Simulation summary

crystal; space group; theory; remark; result
Cu7Sb2Te2; P4mm, No. 99; r2SCAN; -; "D_calc 8.05 g cm⁻³; energy above the convex hull of competing phases 44 meV/atom; cohesive energy per atom 3.35 eV/atom; electronic density of states at the Fermi level N(E_F) 0.31 per eV per atom"
Cs2Sc3O2N2; P2_1/m, No. 11; r2SCAN; -; cell volume per atom 31 Å3/atom
Tm2YSiO5N; Cc, No. 9; r2SCAN; -; "D_calc 7.23 g cm⁻³; energy above the convex hull of competing phases 57 meV/atom"
LiAu14Zn10In3; P1, No. 1; r2SCAN; -; net magnetization 0.0 μB per atom
Ta4V3B4C4(001) surface; Immm, No. 71; r2SCAN; on (001), O next to Ta, H to C; E_FS(H2O dissociation, adjacent fragments, r²SCAN) -0.24 eV
Ba2BeAl2Si3O12; R3, No. 146; r2SCAN; -; cell volume per atom 14 Å3/atom
Mg3NF3; Pm-3m, No. 221; G₀W₀@r2SCAN; -; "smallest direct bandgap in single-shot GW (G₀W₀) with spin–orbit effects 7.11 eV; lowest direct bandgap relative to the fundamental bandgap (one-shot GW with spin-orbit interaction) 0.00 eV"
YAgO2; R-3m; r2SCAN; -; "m*_DOS,e 0.70 m_e; hole DOS mass 8.97 m_e; minimum energy separation to the next conduction band for states near the CBM 3.14 eV; m*_e along the lightest axis 0.39 m_e; m*_e along the heaviest axis 0.98 m_e; energy separation between the CBM and the opposite-spin conduction band edge 0.00 eV"